r2SCAN predicts that CaZn2CoTe4 (Pnma) has a V/N of 30 Å³ per atom. spin-polarised G₀W₀@HSE06 (with r2SCAN+U's spin-orbit coupling added) predicts that Ni3InIO8 (R-3m) (start: HSE06) has an Eg (HSE06+G0W0+SOC) of 3.38 eV, an exchange splitting of the conduction band minimum from G0W0 on top of HSE06 including spin-orbit coupling of 0.00 eV and an energy of the lowest unoccupied d state above the CBM (G0W0 on HSE06, with SOC) of 2.40 eV. r2SCAN gives Pd7In5 (P-1) a V/N of 17 Å³ per atom. r2SCAN gives BaSc2Sn3 (P-3m1) a V/N of 30 Å³ per atom.